formula, system, method, remark, initial-state Ga 2p binding-energy shift from the perfect crystal (mean over 3 atoms 2.8 Å from the defect's centre) [eV], initial-state Ga 2p binding-energy shift from the perfect crystal (mean over 2 atoms 4.2 Å from the defect's centre) [eV], initial-state Ga 2p binding-energy shift from the perfect crystal (mean over 3 atoms 5.1 Å from the defect's centre) [eV]
gallium(III) arsenide, "Cu(Ga)–O(As) pair, charge state -1", r2SCAN meta-GGA, "such values missed their lab check, which had only other elements; one k-point can split like atoms by about 0.3 eV", 0.42, -0.40, -0.37